Relaxed structures from a DFT study of these cases:
- an N vacancy with added 2 H near the interface of Si3N4 on the polar faces of Al0.25Ga0.75N
- an N vacancy near the interface of Si3N4 on the polar faces of Al0.25Ga0.75N

They can include metastable forms and reference structures, such as a clean host or a free molecule. Learned potentials proposed many of the starting structures, and made any amorphous part.

A periodic cell (Al20Ga55H23N145Si50, charge +2, net moment 1 μB), relaxed in r2SCAN:
293
Lattice="11.4786 0 0 -0.4415 11.4701 0 -0.3003 -0.2072 23.7841" pbc="T T T"
H 7.282 10.298 0.024
N 10.193 1.194 0.474
N 0.038 6.627 0.541
N 9.171 4.403 0.682
N 6.988 1.973 0.788
N 3.828 2.71 0.834
N 0.746 3.518 0.838
N 6.086 5.021 0.769
N 2.124 8.893 0.843
N 10.561 9.673 0.824
N 4.3 11.075 0.778
N 8.302 7.364 0.926
N 5.243 8.038 0.914
N 1.633 0.41 0.951
N 3.098 5.801 0.956
N 7.468 10.413 1.01
Ga 8.741 2.49 1.232
Al 0.402 1.674 1.348
Ga 10.138 7.851 1.329
Al 9.249 10.961 1.31
Ga 6.534 0.268 1.416
Ga 3.357 0.888 1.432
Ga 5.684 3.182 1.389
Ga 10.95 4.868 1.396
Ga 7.832 5.564 1.444
Al 4.762 6.265 1.447
Ga 1.787 7.045 1.371
Al 0.837 10.181 1.411
Ga 2.574 4.091 1.451
Ga 6.985 8.624 1.545
Ga 3.9 9.325 1.493
N 8.791 2.504 3.249
N 9.228 10.925 3.237
N 0.357 1.748 3.269
N 10.966 4.841 3.314
N 10.099 7.834 3.299
N 0.858 10.067 3.328
N 6.528 0.193 3.371
N 3.49 0.945 3.383
N 5.659 3.311 3.354
N 2.574 4.049 3.404
N 7.824 5.537 3.376
N 4.823 6.323 3.376
N 1.731 7.107 3.377
N 3.897 9.311 3.425
N 6.95 8.603 3.461
Ga 1.683 0.438 3.904
Ga 10.099 1.232 3.929
Ga 6.997 2.003 3.91
Ga 9.206 4.273 3.934
Al 3.039 5.822 3.91
Ga 10.547 9.638 3.927
Ga 3.899 2.744 3.973
Ga 0.805 3.51 3.954
Al 6.081 5.045 3.96
Ga -0.034 6.604 3.987
Ga 8.333 7.333 3.971
Al 5.216 8.071 4.01
Al 2.137 8.849 3.992
Ga 7.457 10.425 3.962
Ga 4.343 11.135 4.024
N 2.996 5.838 5.849
N 1.693 0.45 5.889
N 10.103 1.213 5.891
N 6.989 1.943 5.893
N 3.89 2.739 5.923
N 0.778 3.536 5.919
N 9.259 4.282 5.898
N 6.097 5.028 5.855
N 8.334 7.342 5.932
N 5.198 8.122 5.904
N 2.167 8.845 5.903
N 10.537 9.633 5.897
N 7.426 10.439 5.931
N -0.035 6.556 5.956
N 4.37 11.119 5.986
Ga 7.869 5.523 6.446
Al 6.547 0.201 6.516
Ga 3.453 0.953 6.546
Ga 0.39 1.73 6.543
Ga 8.762 2.477 6.486
Ga 5.664 3.235 6.506
Ga 2.572 4.043 6.506
Al 10.99 4.793 6.506
Ga 4.768 6.31 6.5
Al 1.723 7.091 6.485
Ga 10.11 7.862 6.531
Ga 6.979 8.633 6.491
Al 3.894 9.36 6.518
Ga 0.837 10.139 6.538
Ga 9.217 10.908 6.531
N 6.544 0.197 8.429
N 8.761 2.477 8.439
N 11.004 4.79 8.414
N 7.816 5.491 8.412
N 1.723 7.096 8.387
N 3.933 9.318 8.419
N 3.427 0.99 8.519
N 0.426 1.697 8.528
N 5.625 3.254 8.472
N 2.619 4.006 8.481
N 4.827 6.309 8.474
N 10.07 7.894 8.534
N 6.965 8.601 8.491
N 0.849 10.185 8.526
N 9.222 10.909 8.494
Ga 8.286 7.284 8.916
Ga 9.227 4.267 8.974
Al 6.072 4.995 9.007
Ga -0.034 6.599 9.016
Al 5.222 8.076 9.021
Ga 4.314 11.13 9.049
Ga 10.101 1.23 9.095
Ga 6.981 1.984 9.067
Al 3.895 2.744 9.086
Ga 0.856 3.511 9.115
Ga 3.021 5.811 9.081
Ga 2.159 8.858 9.105
Ga 7.445 10.415 9.068
Al 1.728 0.453 9.161
Ga 10.568 9.71 9.187
N 9.223 4.305 10.915
N 6.095 4.959 10.911
N 5.252 8.083 10.923
N 10.082 1.318 11.044
N 7.044 1.982 11.049
N 3.899 2.768 10.995
N 2.98 5.858 11.043
N -0.028 6.68 10.951
N 7.458 10.449 11.039
N 4.276 11.05 10.998
N 1.718 0.487 11.097
N 0.827 3.52 11.126
H 8.611 8.02 11.125
N 2.195 8.816 11.081
N 10.625 9.853 11.224
Ga 7.854 5.591 11.323
Ga 10.985 4.884 11.5
Ga 6.465 0.188 11.585
Al 0.366 1.728 11.648
Al 8.785 2.573 11.555
Ga 5.659 3.199 11.628
Ga 4.802 6.26 11.553
Ga 10.259 8.043 11.647
Ga 6.941 8.715 11.593
Al 3.937 9.276 11.6
Ga 3.5 0.981 11.698
Al 1.689 7.087 11.677
Ga 2.612 4.066 11.78
Ga 9.155 11.072 11.779
Ga 1.009 10.173 11.884
H 0.221 1.521 13.221
H 3.814 1.143 13.293
N 6.091 -0.03 13.409
N 8.914 2.955 13.363
N 10.76 5.227 13.424
N 8.078 5.811 13.412
N 6.985 8.267 13.419
N 5.134 6.063 13.455
N 1.388 7.162 13.544
N 10.008 7.822 13.489
N 4.058 8.671 13.545
H 7.087 5.627 13.645
N 5.562 3.129 13.709
N 2.95 4.314 13.653
N 9.02 0.006 13.801
N 1.587 9.847 13.818
H 6.54 3.326 13.948
H -0.062 4.539 13.864
Si 9.176 4.546 13.904
H 4.271 9.602 13.947
Si 8.429 7.531 14.018
Si -0.196 6.838 14.137
Si 5.472 7.62 14.053
Si 4.55 4.632 14.221
H 0.43 2.667 14.278
Si 2.376 8.354 14.329
Si 5.543 1.308 14.418
H 9.325 10.996 14.365
Si 6.949 11.198 14.489
Si 8.816 1.728 14.56
N 0.525 3.431 14.962
N 7.231 1.395 15.111
Si 2.158 3.914 15.115
Si 0.888 10.619 15.11
N 1.501 0.824 15.364
N 10.659 10.651 15.524
N 9.179 4.352 15.569
N 10.08 1.855 15.747
N 3.354 2.744 15.688
N 5.689 7.663 15.749
N 8.463 7.882 15.708
N 4.632 0.453 15.756
N 6.58 10.18 15.779
N 4.71 4.833 15.941
N -0.394 6.795 15.866
Si 10.599 3.472 16.017
N 2.803 8.048 16
Si -0.123 0.814 16.136
Si 3.001 1.186 16.139
H 9.039 5.142 16.188
N 1.942 5.263 16.241
Si 7.024 8.605 16.316
N 1.278 10.029 16.741
Si 4.525 3.339 16.838
Si 9.806 7.595 16.767
Si 4.363 7.93 16.755
Si 5.255 10.87 16.784
H 6.412 2.063 16.922
Si 0.494 5.751 17.015
Si 3.436 5.394 17.058
Si -0.374 10.207 17.153
N 4.237 9.575 17.38
N 11.052 4.216 17.453
Si 2.498 9.172 17.461
N 5.679 2.356 17.572
H 6.803 6.048 17.688
N 2.58 1.359 17.782
N 10.293 8.924 17.793
N -0.162 0.325 17.852
N 9.386 6.435 17.934
N 4.053 6.701 17.947
N 6.839 0.121 18.026
N 3.479 4.001 18.044
N 7.078 8.769 18.013
H 2.044 0.613 18.201
N 0.594 6.752 18.437
H 8.705 2.144 18.563
Si 7.915 5.992 18.651
Si 7.361 10.366 18.744
Si 2.661 2.732 18.797
Si 10.047 3.885 18.91
Si 5.897 1.278 19.014
N 9.634 2.207 18.971
N 8.345 4.429 19.192
Si 10.557 6.511 19.228
N 2.095 8.851 19.186
Si 10.35 0.688 19.281
N 8.969 10.674 19.357
Si 10.099 9.299 19.505
Si 6.492 8.125 19.585
Si 4.268 6.277 19.682
N 4.967 -0.067 19.807
N 1.288 3.027 19.821
Si 1.596 7.269 19.798
N 10.923 4.976 19.924
N 3.811 2.298 19.97
N 5.415 4.903 20.014
N 2.555 5.86 20.12
N 7.49 6.86 20.102
N 4.882 7.924 20.124
N 6.394 2.478 20.226
N 9.887 7.77 20.167
N 6.631 9.755 20.176
Si 7.103 4.046 20.297
N 2.132 0.32 20.357
Si 1.708 10.066 20.438
Si 1.118 4.652 20.471
N -0.038 9.89 20.452
Si 4.887 3.37 20.613
Si 3.765 0.739 20.652
Si 4.77 9.736 20.663
Si 1.117 1.595 20.909
N 10.978 0.934 20.994
H -0.397 10.703 20.97
Si 8.687 7.372 21.329
N 0.695 7.367 21.41
H 0.155 8.232 21.372
N 3.126 9.877 21.53
Si 7.251 10.095 21.778
N 8.357 0.284 22.012
N 7.341 4.322 22.034
N 0.767 4.828 22.183
N 9.542 6.029 22.216
N 8.198 8.747 22.178
H 7.551 0.834 22.334
N 4.063 0.94 22.33
N 4.5 3.647 22.268
N 5.52 10.145 22.264
Si 9.797 1.254 22.374
N 1.66 2.294 22.394
N 10.101 3.034 22.378
H 5.466 6.142 22.397
Si -0.168 6.241 22.503
Si 8.952 4.402 22.689
Si 5.758 4.75 22.798
Si 4.04 10.826 22.813
Si 3.415 2.411 22.897
Si 0.363 3.348 22.897
H 1.9 8.667 23.605
H 10.21 9.443 23.583
H 7.943 7.314 23.698
H 4.975 7.891 23.677

A periodic cell (Al20Ga55H23N145Si50, charge -2, net moment 1 μB), relaxed in r2SCAN:
293
Lattice="11.4786 0 0 -0.4415 11.4701 0 -0.3003 -0.2072 23.7841" pbc="T T T"
H 7.334 10.355 0.044
N 0.031 6.619 0.53
N 10.088 1.222 0.729
N 9.158 4.391 0.681
N 6.955 1.974 0.809
N 3.807 2.707 0.819
N 0.745 3.495 0.825
N 6.074 5.016 0.765
N 2.106 8.896 0.843
N 4.285 11.073 0.778
N 3.09 5.795 0.938
N 8.289 7.362 0.914
N 5.226 8.034 0.907
N 10.529 9.693 0.856
N 1.61 0.418 0.976
N 7.451 10.413 1.044
Ga 8.711 2.467 1.302
Ga 10.127 7.855 1.325
Ga 6.521 0.269 1.443
Ga 3.336 0.89 1.439
Al 0.347 1.661 1.385
Ga 5.659 3.178 1.402
Ga 2.553 4.084 1.444
Ga 10.939 4.84 1.384
Ga 7.83 5.559 1.437
Al 4.751 6.26 1.447
Ga 1.779 7.039 1.367
Al 0.816 10.187 1.425
Al 9.217 10.982 1.41
Ga 6.972 8.623 1.543
Ga 3.887 9.323 1.5
N 0.353 1.743 3.308
N 8.757 2.51 3.312
N 10.959 4.824 3.297
N 10.103 7.824 3.286
N 0.859 10.06 3.332
N 9.207 10.905 3.308
N 6.522 0.184 3.394
N 3.487 0.941 3.386
N 5.644 3.308 3.36
N 2.567 4.046 3.396
N 7.818 5.535 3.36
N 4.82 6.32 3.368
N 1.736 7.1 3.362
N 3.898 9.303 3.426
N 6.942 8.593 3.45
Ga 1.678 0.433 3.929
Al 3.04 5.814 3.92
Ga 10.546 9.629 3.947
Ga 10.082 1.231 3.961
Ga 6.979 1.998 3.954
Ga 3.889 2.743 3.99
Ga 0.8 3.504 3.974
Ga 9.196 4.275 3.958
Al 6.081 5.042 3.968
Ga -0.032 6.585 3.977
Ga 8.329 7.328 3.974
Al 5.223 8.063 4.03
Al 2.136 8.841 3.999
Ga 7.44 10.401 4.014
Ga 4.337 11.13 4.044
N 6.104 5.02 5.844
N 3.009 5.826 5.842
N 1.699 0.441 5.9
N 10.098 1.206 5.915
N 6.983 1.927 5.918
N 3.891 2.733 5.929
N 0.783 3.526 5.928
N 9.268 4.279 5.896
N -0.008 6.528 5.918
N 8.355 7.332 5.9
N 5.223 8.112 5.914
N 2.18 8.834 5.898
N 10.551 9.639 5.884
N 7.422 10.409 5.965
N 4.37 11.109 5.992
Ga 8.763 2.482 6.517
Ga 5.669 3.237 6.53
Ga 2.574 4.039 6.529
Al 10.991 4.786 6.521
Ga 7.882 5.533 6.49
Ga 4.785 6.301 6.52
Al 1.734 7.077 6.489
Ga 10.134 7.849 6.517
Al 3.913 9.342 6.536
Al 6.552 0.18 6.552
Ga 3.456 0.946 6.569
Ga 0.388 1.718 6.566
Ga 7.023 8.584 6.589
Ga 0.843 10.125 6.562
Ga 9.218 10.89 6.561
N 6.545 0.175 8.446
N 11.005 4.775 8.412
N 7.821 5.468 8.381
N 1.768 7.081 8.374
N 10.189 7.904 8.417
N 3.957 9.307 8.42
N 3.431 0.986 8.529
N 0.426 1.685 8.539
N 8.762 2.466 8.456
N 5.623 3.241 8.478
N 2.619 3.997 8.49
N 4.843 6.295 8.47
N 7.032 8.535 8.548
N 0.882 10.188 8.528
N 9.226 10.888 8.51
Ga 9.201 4.285 9.018
Al 6.108 4.991 9.022
Ga -0.004 6.596 9.018
Ga 10.091 1.211 9.116
Ga 6.982 1.965 9.085
Al 3.899 2.74 9.103
Ga 0.845 3.508 9.133
Ga 3.047 5.806 9.101
Al 5.262 8.059 9.061
Ga 2.18 8.843 9.117
Ga 7.443 10.355 9.121
Ga 4.318 11.114 9.071
Al 1.731 0.449 9.181
Ga 10.587 9.67 9.191
Ga 8.476 7.226 9.251
N 9.174 4.322 10.941
N 6.078 4.941 10.906
N 0.081 6.618 10.935
N 5.116 8.093 10.931
N 3.886 2.757 11.005
N 4.242 11.056 11.015
N 1.709 0.491 11.114
N 10.052 1.303 11.058
N 7.021 1.97 11.057
N 0.812 3.499 11.134
N 2.999 5.837 11.054
N 2.172 8.816 11.09
N 7.385 10.421 11.057
Ga 7.816 5.903 11.242
N 10.641 9.842 11.212
H 8.556 8.391 11.415
Al 8.759 2.598 11.544
Ga 10.944 4.887 11.464
Ga 4.826 6.261 11.543
Ga 10.135 7.935 11.459
Ga 6.457 0.157 11.583
Al 0.336 1.714 11.648
Ga 5.663 3.22 11.602
Ga 6.939 8.478 11.59
Al 3.901 9.283 11.62
Ga 3.486 0.984 11.705
Al 1.712 7.069 11.682
Ga 9.113 10.999 11.714
Ga 2.599 4.064 11.767
Ga 0.961 10.148 11.865
H 0.198 1.552 13.23
H 3.836 1.17 13.313
N 6.056 -0.034 13.414
N 8.87 2.969 13.362
N 10.745 5.234 13.409
N 10.005 7.833 13.431
N 8.072 5.865 13.451
N 5.128 6.092 13.469
H 7.076 5.67 13.623
N 1.398 7.148 13.56
N 6.937 8.37 13.554
N 4.042 8.672 13.587
N 5.56 3.14 13.711
N 2.959 4.315 13.65
N 8.983 0.009 13.794
H -0.073 4.556 13.828
N 1.608 9.837 13.815
H 6.544 3.332 13.927
Si 9.143 4.575 13.869
Si 8.419 7.581 13.988
H 4.247 9.611 13.97
Si -0.223 6.863 14.087
Si 5.472 7.645 14.087
H 0.437 2.694 14.245
Si 4.563 4.65 14.202
Si 2.374 8.343 14.334
H 9.297 10.99 14.324
Si 5.528 1.314 14.396
Si 8.787 1.722 14.528
Si 6.922 11.176 14.472
N 0.54 3.431 14.961
N 7.209 1.387 15.107
Si 2.168 3.924 15.104
Si 0.907 10.618 15.083
N 1.516 0.826 15.327
N 9.179 4.36 15.547
N 10.675 10.645 15.469
N 10.077 1.862 15.696
N 3.36 2.753 15.691
N 8.48 7.92 15.708
N 4.624 0.46 15.765
N -0.387 6.81 15.846
N 5.674 7.654 15.798
N 6.561 10.195 15.802
N 4.719 4.843 15.932
Si 10.594 3.481 15.979
N 2.793 8.049 16.03
Si -0.124 0.818 16.055
Si 3.002 1.191 16.122
H 9.066 5.171 16.142
N 1.956 5.262 16.248
Si 7.022 8.612 16.297
Si 9.815 7.61 16.744
N 1.28 10.053 16.734
Si 4.547 3.348 16.816
Si 4.357 7.944 16.782
Si 5.248 10.881 16.786
H 6.414 2.047 16.897
Si 3.455 5.4 17.049
Si 0.496 5.766 16.985
Si -0.381 10.224 17.107
N 11.049 4.236 17.42
N 4.224 9.593 17.399
Si 2.487 9.184 17.453
N 5.702 2.368 17.56
H 6.807 6.063 17.674
N -0.17 0.345 17.762
N 2.575 1.371 17.764
N 10.317 8.935 17.778
N 9.392 6.455 17.925
N 6.84 0.132 18.033
N 3.521 4.012 18.039
N 4.053 6.701 17.963
N 7.077 8.778 18.01
H 2.023 0.636 18.179
H 8.703 2.181 18.335
N 0.601 6.75 18.429
Si 7.921 6.011 18.634
Si 7.371 10.375 18.737
N 9.588 2.229 18.832
Si 2.702 2.743 18.771
Si 10.037 3.899 18.859
Si 5.905 1.292 19.011
Si 10.351 0.738 19.171
N 8.343 4.451 19.181
Si 10.562 6.516 19.216
N 2.094 8.852 19.185
N 8.983 10.697 19.303
Si 10.112 9.322 19.486
Si 6.507 8.137 19.577
Si 4.273 6.284 19.684
N 4.998 -0.072 19.819
N 1.351 3.065 19.786
Si 1.597 7.271 19.788
N 3.862 2.279 19.93
N 10.924 4.967 19.9
N 5.421 4.909 20.019
N 2.562 5.872 20.128
N 7.497 6.864 20.092
N 4.899 7.931 20.127
N 6.415 2.488 20.224
N 9.895 7.785 20.156
N 6.66 9.758 20.185
N 2.167 0.321 20.323
Si 7.114 4.058 20.293
Si 1.711 10.072 20.431
Si 1.125 4.655 20.462
N -0.036 9.911 20.453
Si 3.787 0.732 20.644
Si 4.903 3.369 20.607
Si 4.79 9.74 20.667
N 11.014 1.01 20.761
Si 1.128 1.608 20.821
H -0.381 10.788 20.879
Si 8.699 7.357 21.321
N 0.691 7.355 21.405
H 0.147 8.218 21.376
N 3.134 9.875 21.529
Si 7.276 10.081 21.798
N 7.34 4.32 22.033
N 8.432 0.218 22.068
N 0.757 4.799 22.172
N 9.544 6.001 22.199
N 8.193 8.708 22.188
H 7.649 0.829 22.321
N 4.073 0.938 22.323
N 1.666 2.28 22.34
N 4.494 3.639 22.256
N 5.53 10.14 22.269
Si 9.969 1.117 22.435
N 10.107 2.983 22.394
H 5.458 6.128 22.395
Si -0.172 6.215 22.496
Si 8.959 4.353 22.689
Si 5.755 4.738 22.797
Si 4.047 10.824 22.814
Si 3.397 2.401 22.882
Si 0.344 3.295 22.877
H 1.883 8.679 23.605
H 10.167 9.513 23.616
H 7.934 7.324 23.687
H 4.959 7.892 23.671

A periodic cell (Al20Ga55H23N145Si50, charge +1), relaxed in r2SCAN:
293
Lattice="11.4786 0 0 -0.4415 11.4701 0 -0.3003 -0.2072 23.7841" pbc="T T T"
H 7.286 10.295 0.019
N 10.192 1.189 0.471
N 0.036 6.623 0.539
N 9.169 4.399 0.678
N 6.985 1.966 0.777
N 3.824 2.705 0.831
N 0.744 3.513 0.835
N 6.083 5.017 0.766
N 2.12 8.888 0.845
N 10.558 9.669 0.822
N 4.297 11.069 0.776
N 1.63 0.404 0.945
N 3.093 5.798 0.944
N 8.299 7.36 0.918
N 5.239 8.034 0.908
N 7.467 10.409 1.006
Ga 8.737 2.484 1.232
Al 0.4 1.669 1.349
Ga 10.134 7.847 1.331
Al 9.247 10.955 1.315
Ga 6.534 0.262 1.417
Ga 3.353 0.883 1.433
Ga 5.682 3.175 1.387
Ga 10.948 4.865 1.396
Ga 7.829 5.561 1.442
Al 4.755 6.262 1.445
Ga 1.783 7.04 1.376
Al 0.833 10.176 1.416
Ga 2.573 4.089 1.452
Ga 6.981 8.62 1.542
Ga 3.897 9.319 1.495
N 8.788 2.495 3.241
N 9.226 10.916 3.238
N 0.355 1.743 3.267
N 5.655 3.301 3.345
N 10.964 4.838 3.31
N 10.096 7.828 3.293
N 0.853 10.061 3.331
N 6.526 0.184 3.368
N 3.486 0.938 3.38
N 2.571 4.045 3.401
N 7.82 5.53 3.366
N 4.816 6.319 3.369
N 1.725 7.101 3.377
N 3.893 9.305 3.423
N 6.945 8.596 3.451
Ga 1.679 0.431 3.913
Ga 10.096 1.224 3.932
Ga 6.994 1.995 3.913
Ga 9.203 4.266 3.932
Al 3.034 5.819 3.92
Ga 10.542 9.626 3.941
Ga 3.895 2.739 3.974
Ga 0.801 3.506 3.958
Al 6.075 5.039 3.955
Ga -0.043 6.602 3.999
Ga 8.328 7.327 3.972
Al 5.215 8.065 4.016
Al 2.133 8.843 3.998
Ga 7.453 10.412 3.972
Ga 4.34 11.128 4.028
N 6.083 5.018 5.837
N 1.688 0.441 5.891
N 10.101 1.203 5.888
N 6.986 1.933 5.887
N 3.884 2.732 5.918
N 0.774 3.531 5.918
N 9.261 4.27 5.88
N 2.987 5.835 5.851
N 8.328 7.329 5.912
N 5.199 8.115 5.904
N 2.165 8.839 5.905
N 10.53 9.616 5.906
N 7.424 10.423 5.934
N -0.047 6.556 5.962
N 4.367 11.112 5.984
Ga 7.863 5.515 6.444
Al 6.547 0.189 6.518
Ga 0.385 1.725 6.548
Ga 8.76 2.472 6.485
Ga 5.661 3.23 6.504
Ga 2.568 4.039 6.512
Al 10.983 4.791 6.51
Ga 4.767 6.305 6.503
Al 1.711 7.086 6.495
Ga 6.99 8.607 6.526
Al 3.896 9.35 6.523
Ga 0.829 10.129 6.549
Ga 9.214 10.897 6.54
Ga 3.45 0.947 6.55
Ga 10.076 7.848 6.577
N 6.543 0.188 8.425
N 8.76 2.46 8.431
N 10.999 4.791 8.412
N 7.798 5.442 8.353
N 1.713 7.093 8.394
N 3.933 9.312 8.421
N 3.424 0.985 8.518
N 0.425 1.696 8.528
N 5.615 3.238 8.464
N 2.615 4.004 8.481
N 4.823 6.304 8.471
N 6.974 8.577 8.498
N 0.847 10.181 8.531
N 9.223 10.902 8.499
N 10.03 7.881 8.562
Ga 9.212 4.261 8.964
Al 6.075 4.98 8.996
Ga -0.057 6.609 9.03
Al 5.234 8.072 9.028
Ga 10.098 1.223 9.098
Ga 6.98 1.976 9.063
Al 3.892 2.741 9.088
Ga 0.848 3.516 9.117
Ga 3.019 5.812 9.084
Ga 8.241 7.203 9.132
Ga 2.16 8.855 9.112
Ga 7.442 10.392 9.067
Ga 4.315 11.125 9.05
Al 1.726 0.452 9.165
Ga 10.561 9.69 9.197
N 9.216 4.307 10.903
N 6.111 4.964 10.899
N 5.261 8.093 10.929
N 10.083 1.331 11.043
N 7.042 1.986 11.042
N 3.906 2.779 10.995
N 2.986 5.866 11.045
N -0.032 6.703 10.966
N 7.449 10.467 11.032
N 4.276 11.057 10.999
N 1.734 0.512 11.102
N 0.826 3.535 11.125
N 2.206 8.824 11.088
Ga 7.892 5.734 11.178
N 10.67 9.896 11.232
H 8.696 8.334 11.353
Al 8.781 2.594 11.542
Ga 10.966 4.898 11.485
Ga 4.826 6.26 11.538
Ga 6.47 0.193 11.578
Al 0.365 1.743 11.644
Ga 5.677 3.228 11.612
Ga 6.992 8.694 11.584
Al 3.953 9.277 11.601
Ga 3.516 0.998 11.692
Al 1.693 7.093 11.68
Ga 10.28 8.093 11.692
Ga 2.614 4.077 11.774
Ga 9.156 11.077 11.76
Ga 1.031 10.195 11.88
H 0.226 1.541 13.22
H 3.854 1.165 13.299
N 6.089 -0.032 13.404
N 8.908 2.964 13.356
N 10.767 5.234 13.418
N 8.1 5.845 13.381
N 6.989 8.284 13.434
N 5.137 6.071 13.452
N 10.04 7.843 13.534
H 7.102 5.656 13.563
N 1.403 7.163 13.554
N 4.065 8.677 13.552
N 5.566 3.138 13.706
N 2.955 4.316 13.653
N 9.016 0.015 13.797
H -0.06 4.542 13.845
N 1.6 9.855 13.824
H 6.543 3.334 13.944
Si 9.168 4.565 13.874
H 4.281 9.61 13.947
Si 8.442 7.537 14.011
Si 5.483 7.626 14.048
Si -0.183 6.838 14.146
Si 4.559 4.639 14.213
H 0.429 2.675 14.27
Si 2.387 8.36 14.328
Si 5.532 1.311 14.398
H 9.32 11.003 14.355
Si 8.808 1.737 14.549
Si 6.946 11.202 14.482
N 0.528 3.431 14.963
N 7.223 1.399 15.105
Si 2.161 3.916 15.111
Si 0.889 10.622 15.11
N 1.5 0.827 15.365
N 9.18 4.365 15.547
N 10.659 10.655 15.524
N 10.074 1.861 15.742
N 3.354 2.745 15.69
N 8.466 7.882 15.712
N 4.63 0.452 15.754
N 5.689 7.664 15.751
N 6.582 10.185 15.78
N 4.711 4.834 15.939
N -0.384 6.788 15.877
Si 10.593 3.481 16.001
N 2.804 8.052 16.006
Si -0.128 0.821 16.128
Si 3.001 1.185 16.136
H 9.038 5.156 16.163
N 1.945 5.259 16.246
Si 7.027 8.606 16.308
N 1.279 10.036 16.746
Si 4.527 3.339 16.831
Si 9.81 7.594 16.763
Si 4.366 7.932 16.755
Si 5.255 10.872 16.776
H 6.406 2.056 16.91
Si 0.496 5.746 17.018
Si 3.442 5.394 17.055
Si -0.375 10.213 17.151
N 11.044 4.213 17.449
N 4.239 9.578 17.384
Si 2.5 9.174 17.456
N 5.681 2.356 17.568
H 6.803 6.052 17.685
N -0.167 0.33 17.849
N 2.582 1.358 17.782
N 10.3 8.925 17.793
N 9.387 6.439 17.936
N 4.056 6.701 17.948
N 6.843 0.123 18.025
N 3.485 4.001 18.045
N 7.078 8.77 18.011
H 2.039 0.615 18.197
N 0.596 6.745 18.443
H 8.71 2.14 18.538
Si 7.916 5.995 18.647
Si 7.362 10.366 18.739
Si 2.662 2.733 18.792
Si 10.043 3.883 18.903
Si 5.901 1.278 19.008
N 9.626 2.206 18.975
N 8.342 4.43 19.187
Si 10.557 6.509 19.229
N 2.096 8.849 19.185
Si 10.348 0.688 19.278
N 8.97 10.672 19.357
Si 10.102 9.298 19.502
Si 6.493 8.127 19.58
Si 4.268 6.277 19.679
N 4.968 -0.065 19.805
N 1.287 3.026 19.816
Si 1.597 7.267 19.798
N 10.919 4.971 19.923
N 3.806 2.3 19.973
N 5.415 4.903 20.014
N 2.557 5.859 20.122
N 7.49 6.861 20.1
N 4.884 7.925 20.123
N 6.392 2.479 20.222
N 9.89 7.77 20.168
N 6.631 9.756 20.173
Si 7.101 4.047 20.293
N 2.132 0.319 20.355
Si 1.709 10.064 20.435
Si 1.114 4.65 20.468
N -0.037 9.889 20.452
Si 3.765 0.739 20.65
Si 4.886 3.37 20.61
Si 4.771 9.738 20.659
Si 1.117 1.594 20.905
N 10.977 0.934 20.991
H -0.396 10.704 20.967
Si 8.687 7.372 21.326
N 0.696 7.366 21.413
H 0.155 8.23 21.374
N 3.127 9.876 21.527
Si 7.25 10.095 21.775
N 8.357 0.283 22.01
N 7.34 4.32 22.031
N 0.765 4.825 22.18
N 9.54 6.026 22.213
N 8.198 8.747 22.174
H 7.554 0.828 22.349
N 4.062 0.938 22.328
N 4.499 3.644 22.266
N 5.52 10.146 22.26
Si 9.797 1.251 22.374
N 1.659 2.292 22.39
N 10.1 3.031 22.375
H 5.462 6.138 22.394
Si -0.169 6.238 22.503
Si 8.95 4.4 22.687
Si 5.756 4.747 22.797
Si 4.04 10.823 22.811
Si 3.413 2.408 22.896
Si 0.361 3.345 22.895
H 1.893 8.662 23.607
H 10.209 9.442 23.581
H 7.94 7.31 23.691
H 4.969 7.887 23.671
